Calculations on MgAlGaHfO₆ in R3 with r2SCAN0 (remark: doubtful: it includes the strain energy of another functional's geometry) yield an energy of mixing from MgGa2HfO6 and MgAl2HfO6 in the R3 structure of 4.358 meV/atom.